Computed values

V_{Ga}^× (site 1 of 2) in In2GaN3 in R3, #146 (pure-element reservoirs, 24-atom supercell) was studied in r2SCAN-L (remark: doubtful: it includes the strain energy of another functional's geometry), where its defect formation enthalpy ΔH_f equals 6.91 eV. V_{Ce}^× in CeNiAs in P-6m2, #187 (pure-element reservoirs, 24-atom supercell) was studied in PET-OMat-S (machine-learned potential), where its defect formation enthalpy ΔH_f equals 3.37 eV. Within DFT (r2SCAN), Ag_{Zn}^× in LaAg2Zn in R-3m, #166 (pure-element reservoirs, 32-atom supercell) is found to have a defect formation enthalpy ΔH_f of 0.13 eV. Se_{i}^× in ordered PbS0.625Se0.375 in P-1, #2 (pure-element reservoirs, 32-atom supercell) was studied in hybrid DFT (HSE06) (remark: doubtful: it includes the strain energy of another functional's geometry), where its defect formation enthalpy ΔH_f equals 1.74 eV. V_{Cl}^× (site 2 of 2) in beta-TcCl3 (in the chlorine-rich limit, using a cell of 32 atoms) was studied in rev-vdW-DF2 (remark: doubtful: it includes the strain energy of another functional's geometry), where its defect formation enthalpy ΔH_f equals 2.94 eV. V_{Ti}^× in Ti3N in R-3c, #167 (in the titanium-rich limit, using a cell of 32 atoms) was studied in DFT (r2SCAN), where its defect formation enthalpy ΔH_f equals 3.66 eV. A neutral Ge vacancy (site 2 of 4) in Ge4Bi3InTe10 in Pm (36-atom cell, from the pure elements) was studied in DFT (LDA) (remark: doubtful: it includes the strain energy of another functional's geometry), where its defect formation enthalpy ΔH_f equals 1.30 eV. Within AM05, v_{Cd}^× (site 1 of 2) in ordered Cd0.75Zn0.25S in Amm2, #38 (pure-element reservoirs, 32-atom supercell) (remark: doubtful: it includes the strain energy of another functional's geometry) is found to have a defect formation enthalpy ΔH_f of 3.92 eV. Ge_{Sn}^× (site 1 of 6) in Sn3Ge3Si in P1, #1 (pure-element reservoirs, 42-atom supercell) was studied in DFT-PBEsol, where its defect formation enthalpy ΔH_f equals -0.04 eV. Within TM, O_{i}^× in HfZr2C2N in P3m1, #156 (pure-element reservoirs, 24-atom supercell) (remark: doubtful: it includes the strain energy of another functional's geometry) is found to have a defect formation enthalpy ΔH_f of -0.24 eV. Within rev-vdW-DF2, v_{Ir}^× in HfIr3B4 in P-3, #147 (pure-element reservoirs, 48-atom supercell) (remark: doubtful: it includes the strain energy of another functional's geometry) is found to have a defect formation enthalpy ΔH_f of 2.48 eV. V_{Cu}^× (4-fold site) in Ba2PdCu3Sb4 in P-4m2, #115 (pure-element reservoirs, 30-atom supercell) was studied in DFT-PBEsol, where its defect formation enthalpy ΔH_f equals 0.28 eV. V_{Sb}^× in Ti4AuSbN2 in P-6m2, #187 (pure-element reservoirs, 32-atom supercell) was studied in DFT-PBEsol (remark: doubtful: the cell, or its vacuum, may be too small for this result), where its defect formation enthalpy ΔH_f equals 0.57 eV. Within MACE-MPA-0 (machine-learned potential), v_{Cu}^× (site 2 of 4) in Cu9Zn2Ge in P4/mmm, #123 (pure-element reservoirs, 48-atom supercell) is found to have a defect formation enthalpy ΔH_f of 0.92 eV. Within DFT-PBEsol, Hf_{Nb}^× in Hf5NbN6 in R32, #155 (pure-element reservoirs, 48-atom supercell) is found to have a defect formation enthalpy ΔH_f of -1.11 eV. Within SevenNet-0 (machine-learned potential), v_{C}^× in Zr2TaC2 in C2/c, #15 (pure-element reservoirs, 30-atom supercell) is found to have a defect formation enthalpy ΔH_f of 1.63 eV.